RbOsO4F (No. 12) | r2SCAN shifted to the HSE06 gap | energy at which direct absorption first reaches 1 per micrometre 4.23 eV | calculated blueshift of the absorption onset from the bandgap 0.02 eV | energy at which direct absorption first reaches 10 per micrometre 4.26 eV | 589 nm absorption coefficient due to k-conserving transitions 0.00 per μm | limiting efficiency of a 0.5-micrometre-thick solar cell based on the direct absorption spectrum 0.0 %
LiAlB2O5 (C2/c) | r2SCAN shifted to the HSE06 gap | energy at which direct absorption first reaches 1 per micrometre 7.61 eV | calculated blueshift of the absorption onset from the bandgap 0.41 eV | energy at which direct absorption first reaches 10 per micrometre 9.09 eV | 589 nm absorption coefficient due to k-conserving transitions 0.00 per μm | limiting efficiency of a 0.5-micrometre-thick solar cell based on the direct absorption spectrum 0.0 %